Simulation summary

| formula | case | theory | remark | result |
|---|---|---|---|---|
| amorphous InGaZnO_x (In/Ga/Zn molar ratio 1/4/1) | O atom (bonded to 3 Ga at 1.87 to 1.90 Å), quenched, defect-free, sample ID 8 | LAK on r2SCAN geometries | such values missed their lab check; a learned potential made the glass | ¹⁷O QCC (C_Q) 6.16 MHz |
| a-In-Ga-O (cation ratio In:Ga = 2:1) | O atom (bonded to 3 In and 1 Ga; 3.89 Å from the defect) at interstitial H (charge +1; as a hydroxyl; nearest metals Ga at 2.2 Å, Ga at 2.5 Å, In at 2.7 Å, In at 2.8 Å and Ga at 2.8 Å) | HSE06 on r2SCAN geometries | such values missed their lab check; a learned potential made the glass | ¹⁷O QCC (C_Q) -3.63 MHz |
| a-In-Zn-O (cation ratio In:Zn = 2:1) | O atom (bonded to 2 In and 2 Zn at 1.95 to 2.21 Å), quenched, defect-free, sample ID 5 | LAK on r2SCAN geometries | such values missed their lab check; a learned potential made the glass | ¹⁷O QCC (C_Q) 1.62 MHz |
| amorphous In-Ga oxide (In:Ga = 1:5) | O atom (bonded to 3 Ga; 2.51 Å from the defect) at interstitial H (charge -1; as H on metal; nearest metals Ga at 1.6 Å, Ga at 1.7 Å, Ga at 2.7 Å, Ga at 3.1 Å and Ga at 3.1 Å) | HSE06 on r2SCAN geometries | such values missed their lab check; a learned potential made the glass; usually not the lowest form at this charge | ¹⁷O QCC (C_Q) 5.45 MHz |
| amorphous InGaZnO_x (In/Ga/Zn molar ratio 2/3/1) | O atom (bonded to 1 In, 1 Ga and 1 Zn at 1.89 to 2.09 Å), quenched, defect-free, sample ID 7 | LAK on r2SCAN geometries | such values missed their lab check; a learned potential made the glass | ¹⁷O QCC (C_Q) -3.66 MHz |
| amorphous Ga-Zn oxide (Ga:Zn = 2:1) | O atom (bonded to 3 Ga; 3.13 Å from the defect) at interstitial H (charge +1; as a hydroxyl; nearest metals Ga at 2.2 Å, Ga at 2.4 Å, Ga at 2.6 Å, Ga at 3.1 Å and Zn at 3.3 Å) | r²SCAN | such values missed their lab check; a learned potential made the glass | ¹⁷O QCC (C_Q) 5.15 MHz; EFG asymmetry parameter η 0.62 |
| amorphous InGaZnO_x (In/Ga/Zn molar ratio 2/1/3) | O atom (bonded to 1 In, 1 Ga and 2 Zn; 3.39 Å from the defect) at an O vacancy holding two H (charge +2; as one H on metal and a hydroxyl; the missing O was bonded to 1 Ga and 3 Zn; nearest metals Zn at 1.9 Å, Zn at 2.0 Å, Zn at 2.3 Å, Ga at 3.1 Å and Zn at 3.4 Å) | r²SCAN | such values missed their lab check; a learned potential made the glass | ¹⁷O QCC (C_Q) 1.82 MHz; EFG asymmetry parameter η 0.48 |
| amorphous In-Ga-Zn oxide (In:Ga:Zn = 3:1:1) | O atom (bonded to 2 In, 1 Ga and 1 Zn; 2.95 Å from the defect) at interstitial H (charge -1; as H on metal; nearest metals Zn at 1.6 Å, In at 2.0 Å, In at 2.7 Å, Ga at 3.1 Å and In at 3.4 Å) | LAK on r2SCAN geometries | such values missed their lab check; a learned potential made the glass; usually not the lowest form at this charge | ¹⁷O QCC (C_Q) 1.62 MHz |
| amorphous In-Ga oxide (In:Ga = 3:1) | O atom (bonded to 4 In at 2.15 to 2.44 Å), defect-free, quenched sample 8 | r2SCAN with semicore states | such values missed their lab check; a learned potential made the glass; the sign means little, as η is near 1 | ¹⁷O QCC (C_Q) 2.60 MHz |
| amorphous Ga-Zn oxide (Ga:Zn = 5:1) | O atom (bonded to 3 Ga at 1.86 to 1.97 Å), defect-free, quenched sample 4 | LAK on r2SCAN geometries | such values missed their lab check; a learned potential made the glass | ¹⁷O QCC (C_Q) 4.88 MHz |
| a-In-Zn-O (cation ratio In:Zn = 5:1) | O atom (bonded to 2 In and 1 Zn; 2.87 Å from the defect) at interstitial H (charge -1; as H on metal; nearest metals Zn at 1.7 Å, In at 2.0 Å, Zn at 2.5 Å, Zn at 3.2 Å and In at 3.3 Å) | LAK on r2SCAN geometries | such values missed their lab check; a learned potential made the glass; usually not the lowest form at this charge | ¹⁷O QCC (C_Q) 3.73 MHz |
| a-Ga-Zn-O (cation ratio Ga:Zn = 1:1) | O atom (bonded to 2 Ga and 1 Zn; 2.42 Å from the defect) at interstitial H (charge -1; as H on metal; nearest metals Zn at 1.6 Å, Ga at 2.1 Å, Ga at 2.4 Å, Zn at 3.0 Å and Zn at 3.1 Å) | r²SCAN | such values missed their lab check; a learned potential made the glass; usually not the lowest form at this charge | ¹⁷O QCC (C_Q) -4.48 MHz; EFG asymmetry parameter η 0.82 |
| a-Ga-Zn-O (cation ratio Ga:Zn = 1:2) | O atom (bonded to 2 Ga and 1 Zn; 2.80 Å from the defect) at interstitial H (charge -1; as H on metal; nearest metals Ga at 1.6 Å, Zn at 2.9 Å, Zn at 3.1 Å, Ga at 3.2 Å and Zn at 3.4 Å) | LAK on r2SCAN geometries | such values missed their lab check; a learned potential made the glass; usually not the lowest form at this charge | ¹⁷O QCC (C_Q) 4.44 MHz |
| amorphous InGaZnO_x (In/Ga/Zn molar ratio 3/2/1) | O atom (bonded to 2 In and 1 Ga; 3.60 Å from the defect) at an O vacancy holding one H (charge +1; as H on metal; the missing O was bonded to 1 In and 2 Ga; nearest metals Ga at 1.7 Å, Ga at 2.1 Å, In at 2.5 Å, Ga at 3.0 Å and Zn at 3.6 Å) | LAK on r2SCAN geometries | such values missed their lab check; a learned potential made the glass | ¹⁷O QCC (C_Q) 4.20 MHz |
| amorphous In-Ga oxide (In:Ga = 1:1) | O atom (bonded to 2 In and 1 Ga; 3.10 Å from the defect) at an O vacancy holding two H (charge +2; as one H on metal and a hydroxyl; the missing O was bonded to 3 In and 1 Ga; nearest metals In at 2.0 Å, In at 2.2 Å, Ga at 2.4 Å, In at 2.8 Å and In at 3.8 Å) | LAK on r2SCAN geometries | such values missed their lab check; a learned potential made the glass | ¹⁷O QCC (C_Q) 4.37 MHz |
| amorphous InGaZnO_x (In/Ga/Zn molar ratio 1/2/1) | O atom (bonded to 1 In and 3 Zn at 1.96 to 2.08 Å), quenched, defect-free, sample ID 5 | r2SCAN with semicore states | such values missed their lab check; a learned potential made the glass | ¹⁷O QCC (C_Q) -2.41 MHz |
| a-In-Zn-O (cation ratio In:Zn = 1:3) | O atom (bonded to 1 In and 3 Zn; 2.73 Å from the defect) at an O vacancy holding two H (charge 0; as two H on metals; the missing O was bonded to 1 In and 3 Zn; nearest metals In at 2.0 Å, Zn at 2.1 Å, Zn at 2.1 Å, Zn at 2.3 Å and In at 3.3 Å) | LAK on r2SCAN geometries | such values missed their lab check; a learned potential made the glass | ¹⁷O QCC (C_Q) -1.46 MHz |
| a-In-Ga-O (cation ratio In:Ga = 1:2) | O atom (bonded to 2 In and 1 Ga; 2.92 Å from the defect) at interstitial H (charge -1; as a hydroxyl; nearest metals Ga at 2.4 Å, Ga at 2.5 Å, Ga at 2.5 Å, In at 2.9 Å and Ga at 3.2 Å) | LAK on r2SCAN geometries | such values missed their lab check; a learned potential made the glass; metals trap two of the electrons, and in HSE06 such forms are almost never as stable as charge +1 | ¹⁷O QCC (C_Q) -4.33 MHz |
| a-InGaZnO4 | O atom (bonded to 1 In, 1 Ga and 1 Zn; 3.39 Å from the defect) at an O vacancy with one H 3.4 Å away (charge -1; as H on metal; the missing O was bonded to 3 In and 1 Ga; the metals nearest to the vacant site are Ga at 1.5 Å, Zn at 1.9 Å, Ga at 2.2 Å, Zn at 3.2 Å and Ga at 3.3 Å) | r²SCAN | such values missed their lab check; a learned potential made the glass; metals trap two of the electrons, and in HSE06 such forms are almost never as stable as charge +1 | ¹⁷O QCC (C_Q) 4.19 MHz; EFG asymmetry parameter η 0.66 |
| a-In-Zn-O (cation ratio In:Zn = 1:2) | O atom (bonded to 1 In and 3 Zn; 3.00 Å from the defect) at an O vacancy holding two H (charge +2; as one H on metal and a hydroxyl; the missing O was bonded to 1 In and 3 Zn; nearest metals Zn at 1.9 Å, Zn at 2.0 Å, In at 2.2 Å, Zn at 2.2 Å and Zn at 2.8 Å) | HSE06 on r2SCAN geometries | such values missed their lab check; a learned potential made the glass | ¹⁷O QCC (C_Q) -4.00 MHz |